According to PBEsol, a neutral Y interstitial in half-Heusler YNiBi (F-43m) (24-atom cell) (remark: doubtful: the moment doesn't fit the electron count, so bands are partly filled on this k-mesh) has a computed occupied-unoccupied gap of 0.000 eV.
According to PBE, neutral antisite Ga on the As sublattice (next to 3 Ga and 1 In) in indium gallium arsenide InGa₂As₃ (P3m1) (24-atom cell) has a computed occupied-unoccupied gap of 0.000 eV.
According to PBE+D3, substitutional Cl in trigonal selenium (1 in 27) has a computed occupied-unoccupied gap of 0.000 eV.
According to PBE+D3(BJ), S substituting for Se in BiSb3SeTe5 (R3m) (1 in 4) has a computed occupied-unoccupied gap of 0.128 eV.
According to mBJ, As at the S position (site 2 of 3) in α-aluminum sulfide (P6₁) (1 in 18) has a computed occupied-unoccupied gap of 1.556 eV.
At the PBE level, Cd at the Ga position in copper indium gallium selenide Cu₂InGaSe₄ (I-4) (1 in 4) shows a computed occupied-unoccupied gap of 0.000 eV.
According to LDA, In at the Pb position (site 1 of 3) in Sn₂Pb₃SSe₄ (Cm) (11.1% In) has a computed occupied-unoccupied gap of 0.000 eV.
At the HSE06@PBE level, a neutral missing N atom (site 1 of 4) in SiGe₃N₄O₂ (P1) (30-atom cell) (remark: doubtful) shows a computed occupied-unoccupied gap of 1.201 eV and a total spin magnetic moment of the cell of 1 Bohr magnetons.
According to PBEsol, As at the Sn position (site 1 of 2) in ordered Sn₀.₂₅Ge₀.₇₅ (Pmn2₁) (1 in 8) has a computed occupied-unoccupied gap of 0.000 eV.
According to LDA, N at the O position (site 3 of 4) in hafnium tin oxide HfSn₃O₈ (P2/m) (12.5% N) has a computed occupied-unoccupied gap of 0.182 eV.
According to PBEsol, a neutral Cd interstitial in Cd3SSeTe (P3m1) (under -1.5% of biaxial strain in the (0001) plane (on the ordered crystal's own axes), 24-atom cell) has a computed occupied-unoccupied gap of 0.000 eV.
At the LDA level, ordered CdSe₀.₅Te₀.₅ (P3m1) shows a computed occupied-unoccupied gap of 0.102 eV.
At the PW91 level, ordered W₀.₅Mo₀.₅O₃ (Amm2) shows a computed occupied-unoccupied gap of 0.128 eV.
According to PBE0@PBE, a neutral native N interstitial in germanium nitride (I-43d) (28-atom cell) has a computed occupied-unoccupied gap of 2.101 eV, a total spin magnetic moment of the cell of 0.999 Bohr magnetons and a largest atomic spin magnetic moment of 0.171 Bohr magnetons.
According to HSE06, Cu at the Zn position in monoclinic zinc tungstate (1 in 4) has a computed occupied-unoccupied gap of 2.952 eV, a total spin magnetic moment of the cell of 1 Bohr magnetons and a largest atomic spin magnetic moment of 0.798 Bohr magnetons.
According to HSE06, Mn at the Si position (next to 4 Si) in Si₅C₃ (P-43m) (1 in 20) (remark: doubtful: the moment doesn't fit the electron count, so bands are partly filled on this k-mesh) has a computed occupied-unoccupied gap of 0.000 eV, a total spin magnetic moment of the cell of 2.251 Bohr magnetons and a largest atomic spin magnetic moment of 2.816 Bohr magnetons.
At the AM05 level, CSi₇ (Pmm2) shows a computed occupied-unoccupied gap of 0.000 eV.
At the PBE+rVV10L level, ordered In₀.₅Ga₀.₅Te (P-6m2) shows a computed occupied-unoccupied gap of 0.170 eV.
According to PBE, a neutral Li vacancy in Li2TaSbO6 (R-3) (40-atom cell) has a computed occupied-unoccupied gap of 0.000 eV.
According to PBE+D3(BJ), a neutral missing Ga atom in GaNbS₂Se₂ (Pm) (24-atom cell) has a computed occupied-unoccupied gap of 0.046 eV.
At the HSE06@PBE level, O at the F position (4-fold site) in ordered Mg₀.₅Cd₀.₅F₂ (Cmmm) (under +1.5% of biaxial strain in the (010) plane ({110} on the underlying tetragonal axes), 25% O) shows a computed occupied-unoccupied gap of 3.215 eV, a total spin magnetic moment of the cell of 1 Bohr magnetons and a largest atomic spin magnetic moment of 0.521 Bohr magnetons.
According to HSE06, Al at the Si position (site 1 of 2) in Ge₃SiC (R3m) (1 in 8) has a computed occupied-unoccupied gap of 0.000 eV.
At the vdW-DF-cx level, a neutral missing Ga atom (site 3 of 3) in indium gallium aluminum arsenide InGa₃AlAs₅ (Cm) (30-atom cell) shows a computed occupied-unoccupied gap of 0.000 eV.
At the LDA level, a neutral missing O atom in Ti₂SO (Imm2) (32-atom cell) shows a computed occupied-unoccupied gap of 0.086 eV.